Calculated properties

Task: estimate the CCSD(T)//ωB97X-D3(BJ) result for the gas-phase dissociative electron attachment e⁻ + GeMe3(O2CH) → GeMe2(O2CH) + CH3⁻ (remark: not checked against measurements).
Answer: Eth (thermochemical, 0 K) 3.49 eV

Q: What does CCSD(T)//ωB97X-D3(BJ) give for the gas-phase dissociative electron attachment e⁻ + SnCl2(NMe2) → SnCl2⁻ + NMe2 (remark: not checked against measurements)?
A: The Eth (thermochemical, 0 K) is -0.53 eV.

Q: What does ωB97M-V//r2SCAN+rVV10 give for XeF2 adsorbed on the hydroxylated monoclinic HfO2 (001) surface (7.6 bridging OH/nm²) (molecular adsorption, coverage 0.95 nm⁻²) (remark: not checked against measurements; at best metastable, as a reacted form is lower in r2SCAN+rVV10)?
A: The adsorbate binding energy Eb (more negative = stronger binding) is -0.83 eV.

Q: What does a mean-field microkinetic model on optB88-vdW//rev-vdW-DF2 (worse than guessing on published processes) give for thermal atomic layer deposition of HfN from HfBr4 followed by NH3 on the mixed Hf/N-terminated HfN(100) surface (doses: 10 Pa for 2 s then 100 Pa for 10 s, with 5 s purges) (remark: this model missed its lab check; the model lacks some of a nitride's states, so a lack of growth may be false; saturation is unsure, as dense layers rebuild the surface; no growth of HfN; that may be false, as this functional puts deposition too far uphill)?
A: The net Hf growth per cycle at 400 °C is 0.0059 atoms/nm² and the net N growth per cycle at 400 °C is 0.0079 atoms/nm².

Task: estimate the HSE06 result for the Ti–vacancy pair moving on the Be sublattice in wurtzite BeO (path: the lowest for long-range travel within one plane, charge 0) (remark: not checked against measurements).
Answer: Em 2.42 eV

Q: What does harmonic transition-state theory on r2SCAN+rVV10//rev-vdW-DF2 give for dissociation of adsorbed H2O2 into 2 OH* on Ir(111) precovered with 1.9 EtCp nm⁻² (A = 1.61 nm²) (remark: the same calculation in rev-vdW-DF2 missed its lab check on clean surfaces' barriers; any barrier to entering the layer is left out)?
A: The decadic logarithm of the reactive sticking coefficient at 300 °C in the absence of blocking by the layer is 0.0.

Task: estimate the PBEsol on r2SCAN geometries result for Be on Zr's site in ZrSi2 [Cmcm] (rich limits set by the pure elements or spontaneous vacancies, ignoring other compounds) (remark: not checked against measurements).
Answer: Be impurity formation energy in the Zr-rich limit, referenced to bulk Be 4.33 eV and Be impurity formation energy in the Si-rich limit, referenced to bulk Be 2.05 eV

Task: estimate the harmonic transition-state theory on optB88-vdW//rev-vdW-DF2 result for N,N'-dimethylacetamidinate detachment from adsorbed Al(Me-amd)(C2H5)2 on aluminum-terminated Ni2Al3(10-11), leaving Al(C2H5)2* and Me-amd* (Me-amd: N,N'-dimethylacetamidinate) (remark: the same calculation in rev-vdW-DF2 missed its lab check on barriers).
Answer: log10 of the forward rate constant in s⁻¹ at 200 °C 4.8, log10 of the forward rate constant in s⁻¹ at 300 °C 6.4, log10 of the forward rate constant in s⁻¹ at 400 °C 7.5, log₁₀(k_−1/s⁻¹), reverse step, per site with θ = 1 for each reacting adsorbate, T = 300 °C 3.6 and log10 of the reaction probability per gas-surface collision at 300 °C 0.0

Q: What does HSE06 ΔSCF give for a Ga atom (bonded to 3 N at 1.87 to 1.89 Å and 1 H at 1.91 Å; bonded to the added H; 3.5 Å into the Al0.25Ga0.75N from the interface at the N face (000-1) of Al0.25Ga0.75N) at interstitial H (charge +1; 5.4 Å into the Al0.25Ga0.75N from the interface at the N face (000-1) of Al0.25Ga0.75N) in a stack of Al2O3 film on the Al0.25Ga0.75N(0001) substrate (remark: atoms' shifts narrowly missed their lab check; one small model of the interface; the glass has partly ordered)?
A: The Ga 2p binding energy minus its average over interior sites of the Al0.25Ga0.75N without the defect is 1.41 eV.

Task: estimate the r2SCAN+rVV10 result for the reaction HF(g) → HF(surface, split or whole) on initially bare diamond(100), with symmetric dimers (2×1), after adsorbing 11.9 HF per nm² (cell area 1.01 nm²) (remark: this method missed its lab check on metals; r2SCAN+rVV10's magnetism here may be an artefact).
Answer: mean ΔE_rxn from zero up to this coverage -2.32 eV and mean ΔE_rxn from 7.9 nm⁻² up to this coverage -0.39 eV

Q: What does r2SCAN on HSE06 geometries give for the Al(Zr)–Al(Zr) center in baddeleyite (ZrO2) (charge -1, spin 1/2, about C1 symmetry, nucleus: O with 1 Al at 1.84 Å and 2 Zr at 2.19 to 2.23 Å, 2.4 Å from the atom with the most spin) (remark: this charge is never the stable one; in a test radical the isotropic part was over 25% off the all-electron value)?
A: The ¹⁷O Fermi contact term is -49.3 MHz and the axial component of the ¹⁷O hyperfine tensor, (A∥ − A_iso)/2 is -33.9 MHz.

Q: What does HSE06 ΔSCF on r2SCAN+rVV10 geometries give for a Si atom (in C4H12NSi; bonded to 2 H and N, and to 3 O of the surface) of the adsorbed product of the step O-H* + SiH2(NEt2)2 → O-SiH2(NEt2)* + HNEt2 on chlorinated α-Al2O3(0001), with 5.1 terminal Cl and 5.1 bridging OH per nm² (coverage 0.73 per nm²) (remark: its lab check passed, but had no case like this; the product may have lower forms)?
A: The Si 2p3/2 core-level binding energy (CLBE, from the surface's pre-adsorption vacuum level, aligned to one measured peak) is 108.69 eV.

Q: What does r2SCAN give for interstitial Al in HfZrO4 [P-1] (an ordered alloy) (remark: the spin is unsure; a lower state may be missing)?
A: The unpaired electron count at charge +3 is 0.0, the unpaired electron count at charge +1 is 0.0, the unpaired electron count at charge 0 is 1, the unpaired electron count at charge -1 is 0.0 and the Al site-projected magnetic moment inside the PAW augmentation sphere, defect charge 0 is 0.07 μ_B.

Task: estimate the r2SCAN on r2SCAN+rVV10 geometries result for a Si atom (bonded to H and Cl, and to 3 Mo of the surface) of intact adsorbed SiH3Cl on bare Mo(110) slab (areal coverage of 0.89 per square nanometer) (remark: at best metastable, as a reacted form is lower).
Answer: Si Bader charge (ground state) 1.59 e, Si Bader charge (core-hole state, incl. hole charge) 0.57 e and core-hole-induced increase in the adsorbate's Bader electron count (overestimates CT) 1.50

Task: estimate the HSE06-D3(BJ)//r2SCAN+rVV10 with a CCSD(T) cluster correction result for the reaction O-H* + SiF4 → O-SiF3* + HF (first ligand exchange) on (101) surface of α-cristobalite SiO2 with 4.9 Q³ silanols per nm² (simulation cell of area 1.63 nm²) (remark: not checked against measurements).
Answer: energy change on reactant adsorption (adsorbed minus separated) -0.31 eV, net energy change from isolated reactants to isolated products 0.01 eV, reaction energy ΔEr before product desorption, referenced to the separated reactants -0.30 eV and energy cost of releasing the product molecule from the surface into the gas phase 0.31 eV

Task: estimate the ωB97M-V/C-PCM//B3LYP-D4 result for the aqueous cleavage of the Hf-O bond of Hf(OH)3-OZr(OH)3 (a cluster model of doped or mixed HfO2) by acid hydrolysis with H3O⁺ (microsolvated by 3 additional H2O, c(etchant) = 1 mol/L, bond hydrolysis) (remark: this method missed its lab check; includes the metal's uptake of water; the metal may hold too few waters; forms with a further bridge, which can be much lower, were left out).
Answer: ΔG of the reactant complex vs. separated reactants (25 °C) -171.6 kJ mol⁻¹ and ΔG‡ (Hf–O cleavage, 25 °C, vs. separated reactants) -95.4 kJ mol⁻¹

Task: estimate the r2SCAN result for RhAl [No. 221] (under uniaxial tension along [100], all other stress components relaxed).
Answer: true stress at 1% elongation 2.67 GPa, true stress at 2.5% elongation 5.12 GPa, true stress at 5% elongation 7.15 GPa, true stress at 7.5% elongation 10.0 GPa, true stress at 10% elongation 12.8 GPa and true stress at 12.5% elongation 15.2 GPa

Q: What does r2SCAN give for substitutional Si on the Al site at the As-core 30° Shockley partial in AlAs [No. 216] (Burgers vector 1/6⟨112⟩, line along ⟨110⟩, glide plane (111), core structure: glide set, with its core atoms paired along the line, one defect per 16.1 Å of line)?
A: The distance between silicon and its closest atom in the bulk, charge +1 is 2.39 angstrom and the Löwdin partial charge of Si in the bulk for the +1 charge state is 0.41 e.

Task: estimate the binary-encounter-Bethe (BEB) theory on G0W0 levels//ωB97X-D3(BJ) result for gaseous Y(iPr-fmd)2 (name: bis(N,N'-diisopropylformamidinato)yttrium) (remark: not checked against measurements).
Answer: total ionization cross section at an incident electron energy of 50 eV 52.8 Å², total ionization cross section at an incident electron energy of 70 eV 55.3 Å², total ionization cross section at an incident electron energy of 100 eV 53.3 Å², total ionization cross section at an incident electron energy of 200 eV 41.8 Å², total ionization cross section at an incident electron energy of 500 eV 24.4 Å² and total ionization cross section at an incident electron energy of 1000 eV 14.7 Å²

Q: What does ωB97M-V/SMD//B3LYP-D4 give for the splitting of the Ti–N bond of TiF3-NHTi(OH)3 (a molecular model of the oxidised surface of titanium nitride) on reaction with HF in water (3 additional explicit waters, etchant concentration 1 mol/L, via initial coordination of the entering group to the metal) (remark: this method missed its lab check; includes the metal's uptake of water; the metal may hold too few waters; forms with a further bridge, which can be much lower, were left out)?
A: The electronic energy of the pre-reaction complex with respect to the separated reactants is -161.4 kJ mol⁻¹, the electronic energy change from the isolated reactants to the first TS (titanium–fluorine bond formation and hydrogen transfer) is -129.1 kJ mol⁻¹, the electronic energy of the intermediate (bond intact, new non-water ligand on the metal) relative to separated reactants is -200.9 kJ mol⁻¹, the electronic energy change from the isolated reactants to transition state 2 (Ti-N bond dissociation) is -154.7 kJ mol⁻¹ and the electronic energy of the product complex relative to the isolated reactants is -244.3 kJ mol⁻¹.

Task: estimate the r2SCAN result for an In atom (with a share of the trapped electrons; neighbours O at 2.11, 2.12 and 2.20 Å; nearest metal Zn at 3.06 Å; 1.71 Å from the defect) at an O vacancy with one H 2.7 Å away (charge -1; as H on metal; the missing O was bonded to 2 In and 2 Zn; the metals nearest to the vacant site are In at 1.7 Å, Zn at 1.9 Å, In at 2.0 Å, Zn at 2.7 Å and Ga at 3.6 Å) in non-crystalline In–Ga–Zn oxide with [In]:[Ga]:[Zn] = 5:1:6 (remark: a learned potential made the glass; it may ionize in a larger cell; metals trap two of the electrons, and in HSE06 such forms are almost never as stable as charge +1).
Answer: ns(defect) − ns(no defect) within the same atom's sphere 0.15

Task: estimate the RPBE//rev-vdW-DF2 result for the reaction Si2Cl6* → 2 SiCl3* on Si-terminated PtSi(011) (axes b < a < c) precovered with 3.8 CH3 per nm² (A = 1.58 nm²) (remark: the path may rise further; only an estimate, as no saddle converged; further bonds break past the saddle; the reactant is unbound in this method, so this means little).
Answer: reaction barrier measured from the adsorbed reactant 1.16 eV

Q: What does r2SCAN give for a free-standing 0.43 nm thick (10-11) film of NbSi2 [P6222] (11 atomic layers, both faces Si-terminated and cut 0.67 Å above the next Si layer, 300 K, current along [11-2-3]) (remark: not checked against measurements; the relaxation wasn't fully converged; magnetic here, unlike the bulk, perhaps spuriously; functionals differ widely on its moments; very sensitive to the Fermi level)?
A: The ballistic conductance per unit width G/W is 0.789 G₀/nm, the ballistic Landauer conductance per cross-sectional area G/A is 0.142 ×10¹⁵ S/m², the per-area ballistic conductance ratio (G/A)/(G/A)_bulk is 0.386, the conductivity relative to bulk at the same constant relaxation time is 0.129 and the majority-spin fraction of the ballistic conductance is 47 %.

Task: estimate the ωB97X-D3(BJ) result for the reactant complex of the gas-phase ligand exchange Ta((CH3)3CN)(N(CH3)2)3 + AlH(CH3)2 → TaH((CH3)3CN)(N(CH3)2)2 + Al(N(CH3)2)(CH3)2 (singlet state).
Answer: entropy with respect to the infinitely separated reactants (298 K, 1 bar) -196.3 J/(mol K), length of the additional Ta-Al bond between the two reactants 2.89 angstrom, Mayer bond order (MBO) of the additional Ta–Al bond linking the reactants 0.23, length of the additional N-Al bond between the two reactants 1.90 angstrom, Mayer bond order (MBO) of the additional N–Al bond linking the reactants 0.71 and net Hirshfeld charge on the first reactant moiety 0.21 e

Q: What does optB88-vdW on rev-vdW-DF2 geometries give for an ordered monolayer of the thiol C6H5F9S (R-SH → RS* + ½ H2, R = 1H,1H,2H,2H-perfluorohexyl) on unmodified TiN (100) surface (areal density 3.74 nm⁻², 2-molecule supercell) (remark: not checked against measurements)?
A: The SAM formation energy per molecule vs the unfunctionalized surface and gas-phase precursor (negative if exothermic) is -1.91 eV.

Q: What does rev-vdW-DF2 give for the band of the Mo-Cl stretch of Cl bonded to Mo (mixed with the Ru-O stretch of O bonded to Mo and Ru; one mode per cell) at the reacting site before the step MoO2Cl* → MoO2* + Cl* (earlier: MoO2Cl2 dissociates at its bond to Cl) on bare ruthenium (0001) substrate (simulation cell of 1.0 nm²) (remark: not checked against measurements)?
A: The IR intensity per cell from the dynamic dipole normal to the surface is 11 km/mol.

Task: estimate the ωB97M-V/SMD//B3LYP-D4 with 12 explicit outer waters result for the aqueous equilibrium [Ru(H2O)6]³⁺ + C6H18N4 ⇌ [Ru(C6H18N4)(H2O)2]³⁺ + 4 H2O (ligand, in any protonation state: triethylenetetramine) (remark: this method missed its lab check; the method's mean absolute error on like measurements is 2.5 log units).
Answer: log₁₀ K_bind (25 °C) 38.8 and standard free energy of reaction (ΔG°_r, 25 °C) -221.5 kJ mol⁻¹

Q: What does ωB97M-V/SMD//B3LYP-D4 give for MoO2(OH)–NHMoO2OH in an aqueous environment (reactant, before attack at the bond written as a dash)?
A: The Wiberg bond index of the Mo–N bond to the leaving group is 0.83, the IAO partial charge of the central Mo is 1.90 e, the IAO charge on the leaving N is -0.98 e, the E_HOMO is -10.605 eV and the lowest unoccupied molecular orbital (LUMO) energy (state may be diffuse) is -0.742 eV.

Q: What does LDA give for SnSSe(S-Sn-Se)/SnS2 on sliding AbC AcB → AbC BaC, SnSSe on top and its atoms listed from the bottom (stacking sequence read from the bottom up, capital letters denote anions, lattice-matched by strain) (remark: not checked against measurements; the LDA lacks long-range dispersion)?
A: The interlayer binding energy in AbC BaC stacking is 11.51 meV Å⁻².

Task: estimate the r2SCAN result for an In atom (bonded to 6 O and 1 H; to 6 O without the defect; 1.89 Å from the defect) at an O vacancy holding one H (charge -1; as H on metal; the missing O was bonded to 2 In and 1 Ga; nearest metals Ga at 1.9 Å, In at 2.1 Å, In at 2.3 Å, In at 3.2 Å and Ga at 3.3 Å) in amorphous ternary oxide containing indium and gallium in a mole ratio of 2 to 1 (remark: not checked against measurements; a learned potential made the glass; metals trap two of the electrons, and in HSE06 such forms are almost never as stable as charge +1; without the cell's charged background, about 0.2 eV higher per unit of positive charge; with the core hole its sign may differ).
Answer: In 1s binding energy shift in the initial-state approximation, relative to the In mean in the pristine film 0.07 eV and initial-state In 1s core-level binding energy shift relative to the same atom in the defect-free structure 0.44 eV

Task: estimate the r2SCAN ΔSCF on r2SCAN+rVV10 geometries result for a C atom (bonded to 3 H and N; C-N 1.49 Å; one of 2 alike) of intact adsorbed Hf(NMe2)4 on Si0.5Ge0.5(100)-(2×1), with one Cl on each dimer atom (coverage 0.82 per nm²) (remark: not checked against measurements; one random arrangement of the alloy; at best metastable, as a reacted form is lower).
Answer: core-level C 1s binding-energy shift relative to C bonded to 3 H and N in gaseous Hf(NMe2)4, a mean over 8 such atoms 0.16 eV, initial-state component of the C 1s core-level shift (CLS) with respect to C bonded to 3 H and N in the free Hf(NMe2)4 molecule, averaged over the 8 such atoms 1.91 eV and final-state part of the C 1s binding-energy shift vs. the mean of 8 C atoms bonded to 3 H and N in gas-phase Hf(NMe2)4 -1.75 eV

Q: What does r2SCAN give for F diffusing interstitially in MoSi2 [No. 139] (at the top of the highest barrier on the 3D diffusion pathway, 2 Si and 2 Mo neighboring F) (remark: rough, from a coarse k-mesh)?
A: The relaxation volume is 15.3 Å3.